Simulation summary

According to r2SCAN + spin-orbit coupling, FrBaNbS4 (P21/m, monoclinic) has a spin-orbit-induced spin splitting in the valence band of 0.00 meV, a valence-band spin-splitting coefficient α of 0.00 eV Å, a conduction-electron spin splitting of 0.00 meV and a k-linear conduction-band spin-splitting coefficient of 0.00 eV Å. At the r2SCAN + spin-orbit coupling level, La2ZnSnO6 (R-3, rhombohedral) shows a spin-orbit-induced spin splitting in the valence band of 0.00 meV, a valence-band spin-splitting coefficient α of 0.00 eV Å, a conduction-electron spin splitting of 0.00 meV and a k-linear conduction-band spin-splitting coefficient of 0.00 eV Å.